Simulation summary

Crystal  Symmetry  System  Functional  Remark  Result
amorphous indium-gallium oxide (1:2 In:Ga)  -  O atom (bonded to 1 In and 2 Ga; 3.59 Å from the defect) at an O vacancy (charge 0; the missing O was bonded to 2 In and 1 Ga; nearest metals In at 1.6 Å, Ga at 1.8 Å, In at 2.7 Å, Ga at 3.0 Å and Ga at 3.3 Å)  r2SCAN  such values missed their lab check; a learned potential made the glass  nuclear quadrupole coupling constant C_Q of ¹⁷O -3.35 MHz; EFG asymmetry parameter η 0.81
aluminum and fluorine co-doped monoclinic Hf<sub>0.5</sub>Zr<sub>0.5</sub>O<sub>2</sub> (P21/c) with cation-site and anion-site dopant fractions of 6.25% and 3.12% respectively  -  relaxed lattice parameters and positions (zero stress), one Hf<sub>15</sub>Zr<sub>15</sub>Al<sub>2</sub>O<sub>62</sub>F<sub>2</sub> SQS, no configurational averaging  PBEsol  not checked against measurements  shortest pseudocubic lattice parameter 5.103 Å; b<sub>pc</sub> (a<sub>pc</sub> ≤ b<sub>pc</sub> ≤ c<sub>pc</sub>) 5.150 Å; longest cell edge in the pseudocubic setting 5.302 Å
pristine GaAs(001) c(4×4)β  -  reaction NH3(g) → NH2* + H* (dissociative adsorption) at the two atoms of one dimer (bare As and bare As), site: central dimer of a block, cell area: 1.28 nm²  transition-state theory on RPBE//r2SCAN+rVV10  r2SCAN+rVV10 missed its lab check on barriers  base-10 logarithm of the per-site rate (s⁻¹, per free site) of barrier crossing from the gas at 1 Torr and 400 °C -15.0; base-10 logarithm of the per-site rate (s⁻¹, per free site) of barrier crossing from the gas at 1 Torr and 550 °C -11.7; base-10 logarithm of the per-site rate (s⁻¹, per free site) of barrier crossing from the gas at 1 Torr and 700 °C -9.4
amorphous indium-gallium oxide (1:1 In:Ga)  -  In atom (neighbours O at 2.11, 2.14, 2.19, 2.24, 2.27 and 2.40 Å; nearest metal Ga at 2.93 Å; 4.45 Å from the defect) at an O vacancy holding one H (charge 0; as H on metal; the missing O was bonded to 1 In and 2 Ga; nearest metals In at 2.1 Å, Ga at 2.1 Å, Ga at 2.2 Å, Ga at 3.1 Å and In at 3.4 Å)  r2SCAN  not checked against measurements; a learned potential made the glass; this method's Ga and In couplings were 30 to 70% too small in two measured radicals; the isotropic part lacks core polarization; this form is never the stable one in HSE06  ¹¹⁵In isotropic hyperfine coupling constant 77.3 MHz; principal ¹¹⁵In hyperfine coupling constant of least magnitude 75.2 MHz; middle eigenvalue of the In-115 hyperfine matrix (ordered by magnitude) 75.4 MHz; principal ¹¹⁵In hyperfine coupling constant of greatest magnitude 81.4 MHz
an extra Ni atom in densified amorphous SiO2  -  charge 0, mean over cells  HSE06 on r2SCAN geometries  not checked against measurements; the glass is a bond-switching model; an electronic state is unsure  energy barrier to migrate 10 Å from the most stable site 1.92 eV
monoclinic HfO2  P21/c  interstitial Rh, in its lowest form at each charge  DD-r2SCAN  the supercell may bias an open shell's anisotropy; not checked against measurements  biaxial strain coefficient of the formation energy ((001) plane, tensile strain positive) in charge state +2, Fermi energy at the valence-band maximum -133 meV/%; formation energy change per unit tensile strain under [100] uniaxial stress, q = +2, E<sub>F</sub> at the valence band maximum -18 meV/%
amorphous GeSe2  -  reaction Se-Se + HCl → Se-Cl + H-Se of one molecule with one Se-Se bond, at one 2.35 Å bond picked as typical, with the attacked Se bonded to 1 Se and 1 Ge, and the leaving Se to 1 Se and 1 Ge at an angle of 96° to the bond  rev-vdW-DF2 on r2SCAN+rVV10 geometries  barely checked against measurements; a learned potential made the glass; other bonds change too; probably about 0.2 eV too low, to judge by coupled cluster on molecules; the highest of 2 saddles; the attacked bond doesn't fully break  energy of the transition state with respect to the separated reactants (free molecule and glass) 1.13 eV; barrier height from the molecule's lowest-energy configuration adjacent to the bond 1.38 eV
amorphous Ga-Zn oxide (Ga:Zn = 2:1)  -  O atom (bonded to 2 Ga and 1 Zn at 1.83 to 1.96 Å) (the higher in coupling of 2 such), defect-free, quenched sample 8  r2SCAN with semicore states  such values missed their lab check; a learned potential made the glass  nuclear quadrupole coupling constant C_Q of ¹⁷O 5.54 MHz
reaction Ru(CH2C(CH)CH2)(CO)3* → Ru(CO)3* + CH2C(CH)CH2* on Ru(0001) precovered with 12.6 O per nm²  -  in-plane cell area 1.59 nm²  optB88-vdW//rev-vdW-DF2  this method puts whole depositions too far uphill  ΔE of reaction with adsorbates at infinite separation -0.90 eV
zircon-type ZrSiO<sub>4</sub>  -  N<sub>O</sub>, charge +2, spin 1/2, about C1 symmetry, nucleus: Zr with 7 O at 2.02 to 2.45 Å and 1 N at 2.21 Å, 2.21 Å from the atom with the most spin  HSE06  a lower, rearranged state exists  ⁹¹Zr nuclear quadrupole coupling constant (NQCC) -28.4 MHz; EFG asymmetry parameter η 0.89; site spin magnetisation (Voronoi-cell integration) -0.008 electrons; s-orbital spin population in the atom's PAW sphere -0.002 electrons; d contribution to the site's PAW-sphere spin magnetisation -0.007 electrons
hafnon (HfSiO<sub>4</sub>)  -  nearest-neighbor B<sub>Si</sub>–v<sub>O</sub> pair, charge +2, spin 1/2, about Cs symmetry, nucleus: B with 3 O at 1.34 to 1.41 Å, part of the defect, 1.41 Å from the atom with the most spin  DD-PBE0 on HSE06 geometries  -  isotropic ¹¹B hyperfine coupling constant -27.7 MHz; b(¹¹B) (A∥ = a + 2b) 4.69 MHz; C<sub>Q</sub>(¹¹B) 3.19 MHz; site spin magnetisation (Voronoi-cell integration) -0.018 electrons
reaction Si<sub>2</sub>Cl<sub>6</sub>* → SiCl<sub>2</sub>SiCl<sub>3</sub>* + Cl* on Si-terminated IrSi(011) (axes b < a < c) precovered with 10.2 P per nm²  -  in-plane cell area 1.57 nm²  harmonic transition-state theory on r2SCAN+rVV10//rev-vdW-DF2  the same calculation in rev-vdW-DF2 missed its lab check on clean surfaces' barriers; the saddle has no imaginary mode on a rigid slab; DFT didn't follow the whole path  base-10 logarithm of the forward reaction rate constant in s⁻¹ at 200 °C 4.8; base-10 logarithm of the forward reaction rate constant in s⁻¹ at 300 °C 6.1; base-10 logarithm of the forward reaction rate constant in s⁻¹ at 400 °C 7.1; base-10 logarithm of the reactive sticking coefficient at 300 °C -6.1